Q: What does RPBE//rev-vdW-DF2 give for scission of SiH3I* into SiH2I* and H* on the (011) face of PtSi terminated by Si (axes b < a < c) (remark: not checked against measurements)?
A: The reaction energy (each species adsorbed separately) is -1.39 eV.

Q: What does scalar-relativistic Hartree-Fock give for an isolated neutral Na–Ag atom pair (energies in the center-of-mass system, collision at zero impact parameter, lowest state found) (remark: not checked against measurements)?
A: The distance of closest approach (at 1000 eV) is 0.502 Å and the distance of closest approach (at 3000 eV) is 0.3325 Å.

Q: What does HSE06 + Boltzmann transport with a constant mean free path give for tetragonal LuAu4 (I4/m) (DFT-r2SCAN optimised crystal structure) (remark: the same calculation in r2SCAN missed its lab check)?
A: The apparent carrier density from the size of the mean Hall coefficient at 295 K is 2.81 ×10²² cm⁻³ and the Hall mobility at 295 K per nm of mean free path is 1.36 cm²/(V s).

Task: estimate the RPBE//rev-vdW-DF2 result for N/Ti-terminated TiN(100) with adsorbed Ti(HF)NF (remark: the same calculation in rev-vdW-DF2 missed its lab check; some starts fell apart, so it may be short-lived).
Answer: formation energy (against Ti(s), HF(g), NH3(g) and H2(g)) -1.31 eV